Computed values

compound	symmetry	system	method	remark	result
(101)-oriented PtAu4Cu5 surface	P4/mmm, No. 123	11.0 Å slab	hybrid DFT (HSE06)	doubtful	density of states within about 0.2 eV of the Fermi energy 0.267 states/eV per atom
RuRh4Pt4	-	slab model of the (100) surface, around 8 Å in thickness, indices relative to the ordered structure's axes	DFT (r2SCAN)	-	density of states within about 0.2 eV of the Fermi energy 1.406 states/eV per atom
Ti3FeN	Cmcm	(110) surface, 11.4 Å film	DFT (r2SCAN)	-	density of states within about 0.2 eV of the Fermi energy 0.727 states/eV per atom
Co2Pt2NiAl	-	slab model of the (010) surface, around 7 Å in thickness, indices relative to the ordered structure's axes	hybrid DFT (HSE06)	-	density of states within about 0.2 eV of the Fermi energy 0.262 states/eV per atom; spin polarization near the Fermi level 5.94 %; highest spin moment of any atom 2.266 μB